Simulation summary

According to r2SCAN, BaCuPF in P4/nmm (remark: without LO-TO splitting) has a highest Γ-point phonon frequency of 289 1/cm. According to PET-OMat-S (machine-learned potential), Gd1 O4 Ta1 in P2/c, #13 (remark: without LO-TO splitting) has a highest Γ-point phonon frequency of 780 1/cm. According to PBEsol, ZrIr2Zn in P4/mmm (remark: without LO-TO splitting) has a highest Γ-point phonon frequency of 225 1/cm. At the PBEsol level, Ge2 Nb1 Ti1 in P2/m, #10 (remark: without LO-TO splitting) shows a highest Γ-point phonon frequency of 297 1/cm. According to PBEsol, SrAl2Te4 in I422 (-1.5% biaxial strain in the (001) plane) (remark: without LO-TO splitting) has a highest Γ-point phonon frequency of 342 1/cm. According to HSE06, As3 Hg1 O6 Tl1 in R3, #146 (remark: without LO-TO splitting) has a highest Γ-point phonon frequency of 845 1/cm. At the HSE06 level, Co2 Hf1 Sc1 in Fm-3m, #225 (remark: without LO-TO splitting) shows a highest Γ-point phonon frequency of 256 1/cm. According to PBEsol, Al1 Mg1 Y2 in Fm-3m, #225 (remark: without LO-TO splitting) has a highest Γ-point phonon frequency of 240 1/cm. At the GAM level, antiperovskite Ca3SnO (-4.5% uniaxial deformation along [111]) (remark: without LO-TO splitting) shows a highest Γ-point phonon frequency of 287 1/cm. At the r²SCAN+D3(BJ) level, Hf2 Mo1 S4 Se4 Ta1 in C2/m, #12 (remark: not the ground state; without LO-TO splitting) shows a highest Γ-point phonon frequency of 335 1/cm. At the PBEsol level, GeSi5 in P3m1 (remark: without LO-TO splitting) shows a highest Γ-point phonon frequency of 498 1/cm. At the r²SCAN+D3(BJ) level, F1 I2 K1 Sn1 in P21/m, #11 ((001) in-plane biaxial strain of -3%) (remark: without LO-TO splitting) shows a highest Γ-point phonon frequency of 402 1/cm. According to PET-OMat-S (machine-learned potential), Ba1 Cu1 Ge2 Si1 in I4mm, #107 (remark: without LO-TO splitting) has a highest Γ-point phonon frequency of 274 1/cm. At the MACE-MPA-0+D3(BJ) (machine-learned potential) level, InAl2B2N5 in Imm2 (-3% uniaxial strain along [001]) (remark: without LO-TO splitting) shows a highest Γ-point phonon frequency of 901 1/cm. According to HSE06, O4 Pt1 Sn1 in I41md, #109 (remark: without LO-TO splitting) has a highest Γ-point phonon frequency of 804 1/cm. According to PBEsol, Ti3MoSi2 in Fmm2 (+1% uniaxial strain along [010]) (remark: without LO-TO splitting) has a highest Γ-point phonon frequency of 467 1/cm.